Computed values

| Formula | Symmetry | Case | Method | Remark | ΔE_sub [eV] |
|---|---|---|---|---|---|
| Mn6IrCo | P-6m2 | Zn incorporated on the Co sublattice (Zn_Co), 1-in-6 replacement | DFT-HSE06 | - | -1.03 |
| Fr5AuBr4 | Fmmm | Se incorporated on the Br sublattice (Se_Br) (site 2 of 2), 1-in-12 replacement | r²SCAN+D4 | doubtful: it includes the strain energy of another functional's geometry | 3.08 |
| NaAgO | Cmme | Mg incorporated on the Ag sublattice (Mg_Ag), 1-in-8 replacement | DFT-PBEsol | - | -1.52 |
| Fe11Si5 | Pm-3m | As incorporated on the Fe sublattice (As_Fe) (next to 8 Fe), 1-in-22 replacement | DFT-r2SCAN | doubtful: it includes the strain energy of another functional's geometry | 1.10 |
| TiNb2WC2 | Pm | N incorporated on the C sublattice (N_C) (next to 5 Nb and 1 Ti), 1-in-8 replacement | r²SCAN+D3(BJ) | doubtful: it includes the strain energy of another functional's geometry | -1.67 |
| Fr3Bi | Fm-3m | Te substituting for Bi, 1 in 8 | DFT-PBEsol | - | -1.07 |
| Rb2CuTaSe4 | P-1 | Zn incorporated on the Cu sublattice (Zn_Cu), 1-in-4 replacement | r²SCAN+rVV10 | doubtful: it includes the strain energy of another functional's geometry | 0.96 |
| ordered Si0.5Sn0.5 | P1 | As incorporated on the Sn sublattice (As_Sn) (next to 2 Si and 2 Sn), 1-in-16 replacement | MACE-MPA-0 (machine-learned potential) | - | -0.31 |
| NaBC | P-6m2 | Ge incorporated on the B sublattice (Ge_B), 1-in-12 replacement | SevenNet-l3i5 (machine-learned potential) | - | 2.28 |
| D0c Pt3Al | - | Mn incorporated on the Al sublattice (Mn_Al), 1-in-8 replacement | PET-OMat-S (machine-learned potential) | - | 1.62 |
| Zr5Te6 | P-3m1 | Cl incorporated on the Te sublattice (Cl_Te) (site 1 of 3), 1-in-18 replacement | r²SCAN+SOC | doubtful: it includes the strain energy of another functional's geometry | -0.20 |
| beta-LaYbS3 | - | Ca incorporated on the La sublattice (Ca_La), 1-in-6 replacement | DFT-HSE06 | doubtful: it includes the strain energy of another functional's geometry | 1.33 |
| TaW2Mo5 | I4/mmm | Zr substituting for W, 1 in 8 | OFR2 | doubtful: it includes the strain energy of another functional's geometry | 0.00 |
| KAgSe | P4/nmm | Au substituting for Ag, 1 in 8 | DFT-PBEsol | - | 0.46 |
| SrCoGa5 | P4/mmm | Al incorporated on the Ga sublattice (Al_Ga) (12-fold site), 1-in-20 replacement | DFT-r2SCAN | - | 0.32 |
| Mo3Al8 | C2/m | W incorporated on the Mo sublattice (W_Mo) (11-fold site), 1-in-9 replacement | mBEEF | doubtful: it includes the strain energy of another functional's geometry | 0.65 |
| FrAu3Se2 | P-3m1 | Mg incorporated on the Au sublattice (Mg_Au), 1-in-18 replacement | DFT-r2SCAN | - | 0.14 |
| MgCu5 | F-43m | Zn incorporated on the Mg sublattice (Zn_Mg), 1-in-4 replacement | GAM | - | 0.23 |
| Zr3IrRhAuZn3 | P3 | In incorporated on the Ir sublattice (In_Ir), 1-in-6 replacement | N12 | doubtful: it includes the strain energy of another functional's geometry | 1.47 |
| V3C2Si | P6_3/mmc | As incorporated on the Si sublattice (As_Si), 1-in-8 replacement | DFT-r2SCAN | - | 0.37 |
| Y2Ge | P31m | Al substituting for Ge (site 2 of 2), 1 in 9 | DFT-HSE06 | - | 1.27 |
| Sc2BiSe | R-3m | Ti incorporated on the Sc sublattice (Ti_Sc), 1-in-14 replacement | DFT-PBEsol | - | 1.29 |
| ordered Hf0.25Zr0.75P | Pm-3m | As incorporated on the P sublattice (As_P) (next to 2 Hf and 4 Zr), 1-in-16 replacement | DFT-r2SCAN | - | 0.48 |
| TiSnTaSe6 | P3m1 | Pb incorporated on the Sn sublattice (Pb_Sn), 1-in-4 replacement | optB88-vdW | doubtful: it includes the strain energy of another functional's geometry | 1.15 |
| Co3Sn2Se2 | R-3m | Te incorporated on the Se sublattice (Te_Se), 1-in-8 replacement | PET-OMat-S (machine-learned potential) | - | 0.88 |
| La6IrTe2 | P31m | Se substituting for Te, 1 in 6 | optB88-vdW | doubtful: it includes the strain energy of another functional's geometry | -0.40 |
| Y4As3Te | P6_3/mmc | I incorporated on the Te sublattice (I_Te), 1-in-6 replacement | DFT-PBEsol | - | 0.64 |
| Ca6Mg2O | Fm-3m | P incorporated on the O sublattice (P_O), 1-in-4 replacement | r²SCAN+rVV10 | - | 3.47 |
| ScCu4In3O8 | P2/m | S incorporated on the O sublattice (S_O) (site 2 of 4), 1-in-16 replacement | r²SCAN+rVV10 | doubtful: it includes the strain energy of another functional's geometry | 2.71 |
| SrZn2Al6 | P4/mmm | Ba substituting for Sr, 1 in 4 | PET-MAD-S 1.6 (machine-learned potential) | - | 0.29 |
| D022 NbPd3 | I4/mmm | In incorporated on the Nb sublattice (In_Nb), 1-in-9 replacement | DFT-PBEsol | - | 0.01 |
| AuAg2 | P-62m | Pd incorporated on the Au sublattice (Pd_Au) (site 1 of 2), 1-in-9 replacement | PET-MAD-S 1.6 (machine-learned potential) | - | -0.16 |